{"formula": "MgCdSnGeO6", "sg": "R3", "case": "+1% uniaxial strain along [1-100]", "xc": "HSE06@PBE", "calculated bandgap [eV]": 3.15}
{"formula": "Ga3AlIn2N6", "sg": "P31m", "case": "+3% uniaxial strain along [1-100], other dimensions held", "xc": "DFT-r2SCAN", "hole effective mass (harmonic mean over directions) [m₀]": 0.405, "elastic strain energy [meV atom⁻¹]": 10.23, "uniaxial tensile stress (negative in compression) [GPa]": 8.538}
{"formula": "BaGd", "sg": "Pm-3m", "case": "-2% isotropic strain within the (001) plane", "xc": "DFT-PBE", "calculated bandgap [eV]": 0.00}
{"formula": "Cd3S2Se", "sg": "P3m1", "xc": "PET-OMat-S (machine-learned potential)", "V/N [Å³/atom]": 27.4}